At the r²SCAN level, a (100)-oriented Sc4YN5 surface (space group C2/m) (18.8 Å thick layer) shows an EA of 3.33 eV.
At the GGA-PBE level, a (010)-oriented SnGeO4 surface (space group Cmmm) (6.6 Å thick layer) shows an EA of 6.45 eV.
At the r²SCAN level, MgHg2N2 (space group P-3m1) shows an electronic DOS in a window of about ±0.4 eV centered on the Fermi energy of 0.401 states/eV per atom.
According to GGA-PBEsol, silicon-site arsenic (AsSi) (next to 3 Mo, 5 Si and 2 W) in W2MoSi6 (space group C2/m) (1 out of 18) (remark: doubtful: it includes the strain energy of another functional's geometry) has a ΔE_sub of 1.21 eV.
At the GGA-PBEsol level, Bi substituting for Sn in PbSnSTe (space group R3m) (1 in 7) shows a cell length a of 4.332 Å, a length of lattice vector c of 20.92 Å, a doped-site bond distance d_avg, averaged over the 6 nearest neighbours of 3.009 Å and a volumetric strain based on volume per atom of 0.403 %.
According to GGA-PBEsol, neutral oxygen at an interstitial site (O(i)) in In4NPAs2 (space group P1) (relative to the pure elements, supercell of 32 atoms) (remark: doubtful: it includes the strain energy of another functional's geometry) has a defect formation energy of -1.91 eV.
At the GGA-PBEsol level, a (110)-oriented PtPdZn2 surface (space group Cmcm) (10.4 Å thick layer) (remark: doubtful) shows an electronic DOS in a window of about ±0.2 eV centered on the Fermi energy of 0.345 states/eV per atom.
According to GGA-PBEsol, Mg6TeSeO12 (space group R-3) has a direction-averaged optical dielectric constant of 3.409, a directionally averaged long-wavelength refractive index of 1.846 and a birefringence (n_e − n_o) of -0.011.
According to PBE0@PBE, a (110) film of AlAs (about 8 Å thick) has an EA of 3.76 eV.
According to MACE-MPA-0 (machine-learned potential), Al2Ga2CO4 (space group Cc) has an E_form of -1.92 eV/atom.
According to PBE+D3(BJ), a freestanding sheet of ZrMoS4 (space group Pmmn) (1 ML) has an electronic DOS in a window of about ±0.2 eV centered on the Fermi energy of 0.585 states/eV per atom.
According to GGA-PBEsol, ZrSn2GeSi2N8 (space group Pm) (remark: doubtful: the cell and its end members may not have kept one structure) has a ΔH_mix relative to Sn3GeSi2N8 (Pm) and Zr3GeSi2N8 (Pm) of 0.409 meV/atom.
At the GGA-PBE level, a (11-20)-oriented In2BPSb2 surface (space group P3m1) (8.4 Å thick layer) shows a VBM depth below vacuum of 4.54 eV.
At the SevenNet-l3i5 (machine-learned potential) level, Sn2Ge3Si7 (space group Cm) shows an atomic volume of 23.4 Å³/atom.
According to HSEsol, Mg4SnSiO8 (space group F-43m) has a calculated band-gap energy of 4.90 eV.
At the r²SCAN level, a (100)-oriented BaIn4 surface (space group I4/mmm) (7.4 Å thick layer) (remark: doubtful: it includes the strain energy of another functional's geometry) shows a surface energy per unit area of 0.56 J m⁻².